Compound	Case	Theory	Remark	Result
CH2C(ads) → CHC(ads) + H(ads) on Ti5Si3(0001) with mixed Si/Ti termination	-	RPBE//rev-vdW-DF2	its magnetic state may differ from rev-vdW-DF2's; the program warned about an electronic state	energy barrier for the surface reaction from the adsorbed initial state 0.35 eV
bare TiN(100)	ordered monolayer of the carboxylic acid C13H26O2 (R-COOH → RCOO* + ½ H2, R = dodecyl), 4.48 molecules per nm², 2 per cell	rev-vdW-DF2	not checked against measurements	ΔE_rxn per molecule (vs uncoated surface + gas, negative if favourable) -3.25 eV; areal reaction energy ΔE/A (uncoated surface and gas as reference, ΔE < 0 favorable) -14.6 eV/nm²; substrate workfunction (WF) before SAM deposition 3.19 eV
clean α-Al2O3(0001)	surface O atom (bonded to 3 Al, and to B of the adsorbate; 0.1 Å above the adsorbate-free surface's top heavy atom) beside intact adsorbed BF3, coverage 0.73 per nm²	r2SCAN+rVV10	partly dissociated, with a bond stretched by over 18%	minimum O–Al bond length 1.83 Å; max. O-Al bond distance 2.20 Å; bond length between surface O and adsorbate B 1.49 Å
polar orthorhombic (Pca2_1) ZrO2, La on 6.25% of cation sites, Ti on 3.12% of cation sites, compensating O vacancies on 1.56% of O sites	stress-free, one quasi-random Zr29La2TiO63 cell, lowest unconstrained path found for polarization reversal in 32 formula units	LDA	not checked against measurements	barrier height for polarization switching 10.4 meV per formula unit